Task: estimate the DFT-PBE result for LaNi2Si2 [Fmmm].
Answer: V/N 16.6 Å³/atom

Q: What does PBE+D3(BJ) give for a (1 1 0) slab of chalcopyrite AgInSe₂ [I4̄2d] (thickness t = 4.4 Å)?
A: The calculated VBM–CBM gap is 1.81 eV.
Experiment gives bulk AgInSe2 (chalcopyrite, I-42d) a band gap of 1.2 eV (direct).

Q: What does r2SCAN+D3(BJ) give for As_Se (3-fold site) in orthorhombic Sb₂Se₃ (4.17% As-doped)?
A: The a is 12.12 angstrom, the b is 3.972 angstrom, the cell parameter along the c axis is 11.41 angstrom, the ⟨dNN⟩ (dopant site, 3-fold coordination) is 2.699 angstrom and the volumetric strain based on volume per atom is -0.431 %.

Task: estimate the vdW-DF-cx result for W_V in GaVC₂ [R3m] (on 1 of 7 sublattice sites) (remark: doubtful).
Answer: net spin magnetization integrated over the cell 0.001 μ_B and maximum local spin moment 0.000 μ_B